{"compound": "AlW₂Mo₃", "space_group": "Pm", "method": "PBE", "remark": "doubtful: it includes the strain energy of another functional's geometry", "energy of mixing from WMo and AlMo in the P2/m structure [meV/atom]": -6.390}